Calculated properties

A top Hf atom (originally bonded to 6 O) carrying 1 dmae (the surface has 1 H on its O atoms; dmae = 2-dimethylaminoethoxide) on clean monoclinic HfO2(-111) surface (lateral cell area of 1.31 nm²) was studied in r2SCAN+rVV10, where its outward atomic displacement of Hf equals 0.12 Å and its N_b(Hf–surface), remaining equals 5.